C$_{5}$H$_{6}$CdCl$_{3}$N$_{3}$O$_{2}$ (C2/c, #15) / r2SCAN+rVV10 shifted to the HSE06 gap / refractive index at 589 nm (at 34° from c) 1.61 / refractive index at 589 nm (along b) 1.97 / refractive index at 589 nm (at 28° from a) 2.07
CrRh$_{6}$Pd (P4/mmm, #123) / DFT (r2SCAN) / magnetisation 0.052 T / spin polarisation at Fermi level 28 %
Tb$_{3}$Tl$_{5}$ (Cmcm, #63) / DFT (r2SCAN) / mean Bader basin volume (Tb) 19.9 Å³ / mean Bader basin volume (Tl) 30.7 Å³
La$_{7}$Pd$_{2}$Zn (P4/mbm, #127) / DFT (r2SCAN) / nearest neighbours (La–Pd) 3.03 Å / nearest neighbours (La–Zn) 3.24 Å
Ti$_{2}$Pd$_{2}$Au (Cmcm, #63) / DFT (r2SCAN) / permittivity at 633 nm (ε1) 8.2 / permittivity at 633 nm (ε2) 21
KAcS$_{2}$ (R$\bar{3}$m, #166) / r2SCAN+rVV10 / hole mass (in the ab plane) 2.6 m_e / hole mass (along c) 5.5 m_e
Mg$_{2}$Cu$_{4}$Al$_{3}$ (Cmce, #64) / DFT (r2SCAN) / states at the Fermi level per eV per atom of its element (Cu 3d) 0.090 / states at the Fermi level per eV per atom of its element (Al 3p) 0.53
Y$_{3}$NS$_{2}$ (P$\bar{3}$m1, #164) / DFT (r2SCAN) / colour CIELAB (L*) 74 / colour CIELAB (a*) 12 / colour CIELAB (b*) 73 / colour CIELAB (C*) 74
La2Rh4GaSi3 (P-4m2) / DFT (r2SCAN) / plasma frequency 3.76 eV / rms Fermi velocity 4.04 ×10⁵ m/s / resistivity times mean free path 15.2 ×10⁻¹⁶ Ω m² / lowest plasma frequency 1.99 eV / highest plasma frequency 4.39 eV / resistivity times mean free path along best axis 11.3 ×10⁻¹⁶ Ω m²
Ho$_{4}$Si$_{2}$O$_{7}$S$_{3}$ (I4$_{1}$/amd, #141) / hybrid DFT (HSE06) (remark: 4f levels left out) / computed least direct gap 3.62 eV
BNi₃YZn (No. 191) / DFT (r2SCAN) / shear modulus 72.8 GPa / Young's modulus 189 GPa / Poisson ratio 0.30 / density 7.43 g/cm³ / hydrostatic bulk modulus 153 GPa / universal anisotropy index 0.15
Sr$_{2}$P$_{7}$Br (P2$_{1}$3, #198) / DFT (r2SCAN) / mean Bader charge (Sr) 1.55 e / mean Bader charge (P) -0.33 e / mean Bader charge (Br) -0.79 e
CrMn22C6 (Fm-3m) / DFT (r2SCAN) / formation energy 0.04 eV/atom
AlB2-type CaSi$_{2}$ / DFT (r2SCAN) / colour CIELAB (L*) 79 / colour CIELAB (a*) 5 / colour CIELAB (b*) 35 / colour CIELAB (C*) 36
Rb$_{2}$CaYbBi$_{2}$ (P$\bar{4}$m2, #115) / r2SCAN+rVV10 / electron density of states mass 0.48 m_e / effective density of conduction states at 300 K 8.3e+18 per cm³ / distance to the next conduction band 0.75 eV / distance to the next valence band 0.00 eV
K$_{5}$CoO$_{2}$Te (P4/mmm, #123) / r2SCAN+rVV10 / sizes of spin moments (with spin-orbit coupling, Co) 1.68 μB / sizes of spin moments (with spin-orbit coupling, O) 0.16 μB